Computed values

Within scalar-relativistic CCSD(T), the V + Cu system (two neutral atoms in free space) (lowest electronic state found, relative to the separated-atom limit) (remark: not checked against measurements) is found to have an interaction energy (1.5 Å apart) of 6.462 eV, an interaction energy (1.6 Å apart) of 3.851 eV, an interaction energy (1.8 Å apart) of 0.769 eV and an interaction energy (2 Å apart) of -0.723 eV.
tetragonal (P42/nmc) Hf0.25Zr0.75O2 with Sc on 6.25% of the cation sites and compensating vacancies on 1.56% of the O sites (stress-free, one quasi-random Zr23Hf7Sc2O63 cell) was studied in HSE06 hybrid DFT (remark: not checked against measurements), where its mean optical permittivity equals 4.64.
polar Pca2₁ Hf₀.₅Zr₀.₅O₂ with cation-site V and anion-site N fractions of 6.25% and 3.12% respectively (at zero stress, single quasirandom Hf₁₅Zr₁₅V₂O₆₂N₂ supercell without domain walls, tensor axes: 1 long axis, 3 along P (P = 0 in fluorite)) was studied in r2SCAN+rVV10 (remark: functionals disagree widely), where its clamped-ion piezoelectric constant e33 equals 0.66 C/m² and its internal-strain part of the piezoelectric constant e33 equals -2.35 C/m².
Within HSE06 hybrid DFT, O interstitial in amorphous In₂O₃ (O_a–O_b peroxo species when q = 0, r(O_a–In) = 2.15, 2.40 Å, r(O_b–In) = 2.20, 2.23, 2.26 Å) (remark: a learned potential made the glass; not checked against measurements, and a related check on crystals missed; a single hole may be bound too weakly; one site in one model) is found to have an effective correlation energy U of -1.04 eV.
Within optB88-vdW//rev-vdW-DF2, the reaction CO* → C* + O* on Si-terminated CoSi2(111) precovered with 3.6 CO per nm² (1.12 nm² of surface per periodic cell) (remark: the same calculation in rev-vdW-DF2 missed its lab check on clean surfaces' barriers) is found to have an activation barrier from the adsorbed reactant of 2.05 eV, a reverse activation barrier from the separately adsorbed products of 0.51 eV, an energy of the transition state relative to the gas-phase reactant of 1.19 eV and an energy of the transition state less that on the clean surface, both relative to the gas of 0.56 eV.
Within ωB97M-V//PBE0-D3(BJ), the gas-phase reaction SiBr2(CH3)2 → SiBr2CH3 + CH3 (remark: not checked against measurements) is found to have a reaction enthalpy at 298 K of 389.6 kJ/mol.
CO₂(ads) on Co(0001) was studied in optB88-vdW//rev-vdW-DF2 (remark: the same calculation in rev-vdW-DF2 missed its lab check on binding energies), where its harmonic free energy of adsorption at 10 Pa (200 °C) equals 0.73 eV, its harmonic free energy of adsorption at 10 Pa (300 °C) equals 0.92 eV and its harmonic free energy of adsorption at 10 Pa (400 °C) equals 1.10 eV.
the gas-phase dissociation NiF(dmamp) → NiF + dmamp (dmamp: 1-dimethylamino-2-methyl-2-propoxo) was studied in r2SCAN-D4//ωB97X-D3(BJ) (remark: not checked against measurements; an electronic state is unsure), where its bond dissociation energy at 0 K equals 4.67 eV.
A surface Ga atom (bonded to 4 O, and to Cl of the adsorbate; 1.0 Å below the adsorbate-free surface's top heavy atom) beside the adsorbed product of the step O-H* + TiCl4 → O-TiCl3* + HCl on InGaZnO₄ (amorphous, 6.9 surface OH per nm²) (coverage 0.86 × 10¹⁴ cm⁻²) was studied in PBEsol ΔSCF on r2SCAN+rVV10 geometries (remark: its lab check passed, but had no case like this; one small patch, and a learned potential made the glass; the surface is metastable, as it has a lower form; its calibration, in a metal, may not carry over; the product may have lower forms), where its core-level Ga 2p3/2 binding energy (from the vacuum level of the adsorbate-free surface, calibrated to one measured line) equals 1122.05 eV.
Within rev-vdW-DF2, the reaction MoO2Br2* + Zn* → MoO2Br* + ZnBr* on Mo(110) precovered with 14.3 Zn per nm² (1.12 nm² cell) (remark: the barrier may be too low, as DFT didn't follow the whole path; DFT didn't follow the whole path) is found to have a Mo-Br distance in the transition state (breaking bond) of 2.50 Å, a Br-Zn distance in the transition state (forming bond) of 3.47 Å, a magnitude of the transition state's imaginary frequency (rigid slab) of 24 cm-1, a net Bader charge on the adsorbate in the transition state of -0.70 e and a zero-point correction to the forward barrier of -0.01 eV.
Within r2SCAN+rVV10, antipolar orthorhombic (Pbca) ZrO2 with Ge on 6.25% of the cation sites (clamped to the polar phase's (001) plane at +2% biaxial strain, in its own lowest orientation, one quasi-random Zr30Ge2O64 cell) is found to have a mean Bader charge of Ge of 2.46 e, a mean Bader charge of Zr of 2.69 e and a mean Bader charge of O of -1.34 e.
Within LAK on r2SCAN geometries, an In atom (neighbours O at 2.06, 2.12, 2.16, 2.18 and 2.24 Å; nearest metal Zn at 2.92 Å; 4.49 Å from the defect) at interstitial H (charge 0; as a hydroxyl; nearest metals Ga at 2.1 Å, Ga at 2.4 Å, Zn at 2.4 Å, Ga at 2.6 Å and Ga at 3.3 Å) in amorphous In-Ga-Zn oxide (In:Ga:Zn = 1:4:1) (remark: not checked against measurements; a learned potential made the glass; it may ionize in a larger cell; the isotropic part lacks core polarization; this form is never the stable one in HSE06) is found to have an isotropic ¹¹⁵In hyperfine coupling of 39.6 MHz, a principal ¹¹⁵In hyperfine value (smallest in size) of 39.2 MHz, a principal ¹¹⁵In hyperfine value (middle in size) of 39.6 MHz and a principal ¹¹⁵In hyperfine value (largest in size) of 39.9 MHz.
Within r2SCAN-D4//ωB97X-D3(BJ), Br⁻ production by DEA to gas-phase SnClBr₃ with SnClBr₂ as the neutral fragment (remark: not checked against measurements) is found to have a thermochemical threshold energy at 0 K of -0.41 eV.
Within HSE06 (partly with r2SCAN force constants) + T-matrix and Boltzmann transport, a C atom occupying a Mg lattice site in MgO (-2 charge state with 2 unpaired spins, carbon displaced to an interstitial-like position next to its vacated site, excluding scattering by free carriers) (remark: the same calculation in r2SCAN missed its lab check on dopants that give free carriers; the defect's scattering is probably a little low; leaves out scattering by the defect's spin or reorientation) is found to have a lattice thermal conductivity at 300 K (1e17 defects/cm³) of 54.8 W/(m K), a lattice thermal conductivity at 300 K (1e18 defects/cm³) of 54.4 W/(m K), a lattice thermal conductivity at 300 K (1e19 defects/cm³) of 50.6 W/(m K), a lattice thermal conductivity at 300 K (1e20 defects/cm³) of 32.9 W/(m K) and a lattice thermal conductivity at 300 K (1e21 defects/cm³) of 12.0 W/(m K).
the gas-phase reaction HfF3 → HfF2 + F was studied in r2SCAN-D4//PBE0-D3(BJ) (remark: not checked against measurements), where its bond dissociation enthalpy at 298 K equals 673.1 kJ/mol.
Within GGA-PBEsol, the band of the wag of CH2 bonded to C and S (mixed with the rock of CH3 bonded to C; one mode per cell) at the reacting site after the step EtSH → SEt* + H* (EtSH dissociates at a bond to H) on pristine Cu(111) slab (cell covering 0.9 square nanometres) (remark: not checked against measurements; the product may have lower forms) is found to have an infrared intensity (per cell, field normal to the surface) of 7.8 km/mol.
gaseous Rh(NMe2)2⁺ (singlet, cation of: bis(dimethylamido)rhodium) was studied in B2GP-PLYP-D3(BJ)//ωB97X-D3(BJ) (remark: a ground state's spin is unsure), where its electronic energy of the triplet relative to the singlet equals -0.07 eV and its electronic energy of the quintet relative to the singlet equals 0.11 eV.
Interstitial Cu in CuAl (C2/m) (cell with β = 125°) was studied in r2SCAN + transition-state theory with r2SCAN vibrations (remark: this method missed its lab check on diffusion in compounds; the path runs obliquely to this direction), where its log10 of the defect's own diffusion coefficient in cm²/s at 300 °C (along c) equals -15.5.
AlMe2(OiPr) adsorbed on Si(100)-(2×1), with one F on each dimer atom (coverage 0.85 per nm², reacted: AlC5H13OF (with F from the surface, on Si)) was studied in ωB97M-V//r2SCAN+rVV10 (remark: not checked against measurements; counts from the monomer, though the vapour can be largely dimers; other products may be lower), where its reactive adsorption energy from the gas (negative if exothermic) equals -2.16 eV.
An In atom (bonded to 5 O; 2.58 Å from the defect) at interstitial H (charge +1; as a hydroxyl; nearest metals Ga at 2.4 Å, In at 2.6 Å, In at 2.6 Å, Zn at 2.7 Å and In at 2.8 Å) in amorphous mixed oxide of indium, gallium and zinc in the atomic proportions 3:1:2 was studied in HSE06 on r2SCAN geometries (remark: such values missed their lab check, which had only other elements; a learned potential made the glass; the sign means little, as η is near 1), where its quadrupole coupling C_Q of ¹¹⁵In equals -174 MHz.
Within ωB97M-V/SMD//B3LYP-D4 with 12 explicit outer waters, [VO(O₂)(OH)(H₂O)₂]⁰(aq) (trigonal prismatic, singlet, ligand bound by 2 O; ligand, in any protonation state: peroxide) is found to have a total intrinsic atomic orbital charge on the outer waters of 0.15 e.
The reaction N-H* + RuO4 → N* and (RuO4·H)* on NH-covered TiN(111) with one group on every site that the next nitrogen layer would occupy (cell footprint 0.93 nm²) was studied in r2SCAN+rVV10 (remark: this method missed its lab check on barriers), where its transition-state energy (relative to the separated reactants) equals -2.32 eV.
Within B3LYP-D4/C-PCM with 12 explicit outer waters, aqueous [VF2(OH)(H2O)3]⁺ (octahedral, doublet) is found to have a mean bond length from V to F of 1.846 Å, a mean bond length from V to hydroxide of 1.705 Å, a mean bond length from V to water of 2.069 Å, a number of hydrogen bonds donated to the outer waters of 7 and a number of hydrogen bonds accepted from the outer waters of 1.
Within r2SCAN (VASP), Ti on Ge's site at the coherent twin boundary on (111) in Ge (Fd-3m) (charge 0) is found to have a relaxation volume (far from the fault) of 7.1 Å³.
The band of the antisymmetric N-H stretch of weakly hydrogen-bonded NH2 bonded to Al and Hf (one mode per cell) at the reacting site after the step N-H* + Hf(NEtMe)4 → N-Hf(NEtMe)3* + HNEtMe on AlN(10-10) fully covered with Al–NH₂ and N–H groups (one adsorbate per top-layer Al or N) (cell covering 0.9 square nanometres) was studied in GGA-PBEsol (remark: the product may have lower forms), where its mean length of the stretching bonds equals 1.034 Å.
Within r2SCAN meta-GGA, interstitial oxygen in a stack of amorphous ZrO₂ sandwiched between TiN(001) electrodes with 5.2 more O atoms per nm² (within the electrode, d = 2.3 Å from interface 1, 8.6×10¹³ cm^-2) (remark: one site in one model; the defect moves or rebonds away from this site; includes a wider rearrangement of the stack; another form of the defect shifts it differently; only its sign was checked against measurements) is found to have a shift of the electron barrier (positive if the effective work function rises) of -0.09 eV.
BuNH2 adsorbed on Si0.5Ge0.5(100)-(2×1), with one H on each dimer atom (not dissociated, surface concentration 0.82E14 cm-2) was studied in RPBE-D3//r2SCAN+rVV10 (remark: not checked against measurements; one random arrangement of the alloy), where its adsorption energy (negative if bound) equals -0.38 eV.
An Al-site vacancy in α-Al₂O₃ (net spin moment: 2 μB for charge +1, 3 μB for charge 0, metastable defect configuration for charge +1) was studied in r2SCAN meta-GGA (remark: may be a broken-symmetry spin state; the spin is unsure; this method missed its lab check), where its transition level above valence band (+1/0) equals 0.27 eV and its transition level below conduction band (+1/0) equals 6.88 eV.
Within B2GP-PLYP-D3(BJ)//ωB97X-D3(BJ), the gas-phase electron-impact dissociative ionization Lu(OH) + e⁻ → Lu⁺ + OH + 2e⁻ (remark: not checked against measurements) is found to have a thermochemical threshold energy at 0 K of 11.26 eV.
Within rev-vdW-DF2, chain-C6 adsorbed on Si-terminated PtSi(011) (axes b < a < c) (chain-C6: a chain of bare carbon atoms) (remark: this method missed its lab check) is found to have a formation energy (against CH4(g) and H2(g)) of 11.99 eV.
an otherwise bare amorphous HfO₂ slab carrying 0.8 adsorbed HBr per nm² (simulation cell with a 1.20 nm² cross-section parallel to the surface) was studied in HSE06//r2SCAN+rVV10 (remark: one patch of a glass that a learned potential made), where its highest occupied level of the slab's upper half (relative to vacuum) equals -7.51 eV and its lowest unoccupied level of the slab's upper half (relative to vacuum) equals -2.42 eV.
Within transition-state theory on optB88-vdW//r2SCAN+rVV10, the reaction N-H* + Hf(NMe2)4 → N-Hf(NMe2)3* + HNMe2 (Hf(NMe2)4 = tetrakis(dimethylamido)hafnium) at a full inhibitor layer of 2,2,6,6-tetramethyl-3,5-heptanedione (enol) (bound by Hthd + NH2* → C11H19O2* + NH3; 1.7 per nm²) on amorphous Si3N4 with 4.3 NH2 and 4.3 NH per nm² (1.16 nm² cell, gas at 10 Pa) (remark: not checked against measurements; from a constrained structure, not a true saddle; its edge-sharing tetrahedra may be unusually reactive; one patch of a glass that a learned potential made; the final products' energy is unknown; the slab has a lower form; with estimated vibrations) is found to have a log10 of the net rate per site in s⁻¹, ignoring competing reactions (150 °C) of -71.9, a log10 of the net rate per site in s⁻¹, ignoring competing reactions (250 °C) of -59.5 and a log10 of the net rate per site in s⁻¹, ignoring competing reactions (350 °C) of -51.0.